PBEsol run on ordered Al0.5Ga0.5Sb (P3m1) finished: heat of formation = -0.10 eV atom⁻¹
PBEsol run on Fe2PSSb2 (Pm) finished: mean Fe–neighbor distance (6 nearest neighbors) = 2.386 Å
PBEsol run on ordered Hf0.5Zr0.5STe0.5Se0.5 (P3m1), m/n superlattice, m = 4, n = 4 finished: DOS near EF (about ±0.4 eV) = 0.180 states/eV per atom
PBE run on Co2FeMnNi2Pt2 (Pmmm), m/n superlattice, m = 2, n = 2 finished: average volume per atom = 12.6 Å^3/atom
r²SCAN+D3(BJ) run on In3GaTeSeS2 (P3m1), 1 + 1 superlattice finished: harmonic mean of the directional hole effective masses = 0.296 mₑ
LDA run on hcp columbium (P63/mmc) finished: calculated Eg = 0.00 eV; vs expt.: Nb (phase not stated): band gap = 0 eV (a metal, no gap)
PBE run on AlBi2O6Ru (R3), m/n superlattice, m = 1, n = 1 finished: net spin moment = 0.10 μ_B/atom
PBE run on CHfN2NbZr (Pmmn), m/n superlattice, m = 2, n = 2 finished: mass density = 9.448 g/cm³, ⟨dNN⟩ = 2.239 Å, lattice constant a = 3.225 Å, b = 13.65 Å, length of lattice vector c = 6.428 Å, mean Nb–neighbor distance (6 nearest neighbors) = 2.266 Å